DFT results

With one-shot HSE06 on r2SCAN+rVV10 orbitals and geometries, we obtain for an unsupported 8-cation-layer (011) slab cleaved from ferroelectric o-HfO2 (Pca21) (polar along c, each face carrying 2 H2O per 37 Å² surface cell) (remark: not checked against measurements) a polymorph energy of the bulk from which the slab was cut, measured from the monoclinic (P21/c) bulk of 71.9 meV per cation. Calculations on an unsupported 3-cation-layer (111) slab cleaved from ferroelectric o-ZrO2 (Pca21) (bare slab, polar direction along c) with one-shot HSE06 on r2SCAN+rVV10 orbitals and geometries (remark: not checked against measurements) yield a polymorph energy of the bulk from which the slab was cut, measured from the monoclinic (P21/c) bulk of 62.4 meV per cation. Calculations on an unsupported 8-cation-layer (110) slab cleaved from ferroelectric o-Hf0.5Zr0.5O2 (Pca21) (polar axis: c, ordering: alternate Hf/Zr planes, surface substitution: O → 2 F, count on each face: 3 per 37 Å² cell) with r2SCAN+rVV10 (remark: not checked against measurements) yield a polymorph energy of the bulk from which the slab was cut, measured from the monoclinic (P21/c) bulk of 39.3 meV per cation.